At the AM05 level, the As_Sb defect (site 1 of 2) in tetragonal Sc8BiSb5 in I-4 (1-in-10 replacement) (remark: doubtful: it includes the strain energy of another functional's geometry) shows a substitution energy of -0.6 eV. At the PET-OMat-S (machine-learned potential) level, trigonal Cs2NaFeH6 in P-3m1 shows a lowest optical phonon frequency at Γ (imaginary shown as negative) of 58.65 cm^-1. According to GGA-PBEsol, tetragonal lithium thiogallate in I-42d (remark: doubtful) has an average nearest-neighbor distance of 2.329 Å, a cell length c of 10.29 Å and an average distance between Ga and its 4 nearest neighbours of 2.299 Å. At the LDA level, a (11-20)-oriented surface of rhombohedral ordered Sn0.8Ge0.2Te in R-3m (4.4 Å thick layer) shows a conduction band minimum below the vacuum level of 4.1 eV. According to SCAN+rVV10, a (100)-oriented surface of tetragonal Pt8Sb in I4/mmm (8.4 Å thick layer) has an electron work function of 5.3 eV. At the r²SCAN level, a Re-on-Sn substitution in L12 Ni3Sn (1-in-8 replacement) shows a lattice parameter a of 3.674 Å, an average bond length at the dopant site (12 nearest neighbors) of 2.519 Å and a relative variation of the volume per atom of -1.177 %. At the GGA-PBEsol level, monoclinic Fe8In in C2/m shows a mean atomic volume of 12 A^3/atom. At the LDA level, the Fe_Ti defect in Ti2InN MAX phase (1-in-16 replacement) (remark: doubtful: it includes the strain energy of another functional's geometry) shows a substitution energy of 2.8 eV. At the LDA level, the Sb_Se defect (site 1 of 5) in triclinic HfSSe in P1 (1-in-10 replacement) (remark: doubtful) shows a net spin magnetic moment per cell of 0.001 μB and a maximum local spin moment of 0.000 μB. According to r²SCAN+D3(BJ), RhTe6Br3 in R-3c has a computed largest energy gap near the Fermi level of 1.335 eV and a computed ε(lowest unoccupied) − ε(highest occupied) of 1.335 eV. According to GGA-PBEsol, the Zr_Sc defect (site 3 of 3) in tetragonal ordered Mg0.2Zn0.8Sc in P4/mmm (1-in-20 replacement) has a density of states N(E) averaged over approximately EF ± 0.4 eV of 0.891 states/eV per atom. According to GGA-PBEsol, orthorhombic La2FeGe4 in Amm2 has a lattice parameter a of 4.237 Å, a cell length b of 4.326 Å, a cell length c of 16.21 Å, a density ρ of 6.974 g/cc, an average nearest-neighbor distance of 2.613 Å and a shortest interatomic distance of 2.304 Å. At the r²SCAN+D3(BJ) level, a (11-20)-oriented surface of trigonal Sr2YS3 in P-3m1 (8.1 Å thick layer) shows a density of states N(E) averaged over approximately EF ± 0.2 eV of 0.340 states/eV per atom. According to r²SCAN+rVV10, a (11-20)-oriented surface of dhcp iron monohydride (6.5 Å thick layer) has a net magnetization of 1.3 μB per atom. According to r²SCAN+SOC, the (001) surface of TiV5W6 in Immm (13.0 Å film) (remark: doubtful: it includes the strain energy of another functional's geometry) has a surface energy γ of 3.1 J m⁻². At the HSE level, Sn substituting for Ge in V7Ge in Pm-3 (1 in 4) shows a substitution energy of 1.3 eV.